DFT results

compound; space group; system; functional; remark; result
trigonal Hf1 P2 Sb2 Zr3; P3m1, #156; -; TM; -; D(E) averaged from about 0.4 eV below to about 0.4 eV above E_F 0.285 states/eV per atom
ZrCuGeAs; P4/nmm; (100) surface, 7.4 Å film; DFT (r2SCAN); -; D(E) averaged from about 0.2 eV below to about 0.2 eV above E_F 0.492 states/eV per atom
tetragonal Au2 Ca1 Mg2; I4/mmm, #139; Li_{Mg}, 1 of 10 replaced; r²SCAN+SOC; -; D(E) averaged from about 0.4 eV below to about 0.4 eV above E_F 0.395 states/eV per atom
monoclinic As5 P1 Y6; C2/m, #12; Ba_{Y} (site 1 of 2), 1 of 18 replaced; BLYP; -; D(E) averaged from about 0.4 eV below to about 0.4 eV above E_F 0.181 states/eV per atom
Sc2Se3; Fddd; (010) surface, 8.0 Å film; hybrid DFT (HSE06); -; ionization potential 5.83 eV
tetragonal K3 Ni1 O2; P42/mnm, #136; (100) face, 12.0 Å slab; DFT (r2SCAN); -; electron work function 1.96 eV
hexagonal Ca1 I1 N1 Sr1; P63mc, #186; -; DFT (r2SCAN); -; "theoretical largest energy gap near the Fermi level 2.545 eV; theoretical energy gap between occupied and unoccupied states 2.545 eV"
cubic Cs2 I6 Li1 Y1; Fm-3m, #225; neutral V_{Li}, 40-atom host supercell, chemical potentials taken from the elemental phases; r²SCAN+D3(BJ); doubtful: it includes the strain energy of another functional's geometry; formation energy 3.31 eV
Mg3SnSe4; I-42m; (100) surface, 12.3 Å film; DFT (r2SCAN); -; ionization potential 5.73 eV
cubic Al1 Fe3; Fm-3m, #225; Ta_{Fe} (next to 8 Fe), 1 of 24 replaced; MACE-MPA-0 (machine-learned potential); -; ΔE_sub -0.63 eV
monoclinic ordered InP0.8As0.2; C2/m, #12; neutral O_{i}, simulation box of 30 atoms; DFT (r2SCAN); -; D(E) averaged from about 0.4 eV below to about 0.4 eV above E_F 0.350 states/eV per atom
Sc2TeSe; R3m; I substituting for Te, 1 in 7; DFT (r2SCAN); -; ΔE_sub 1.12 eV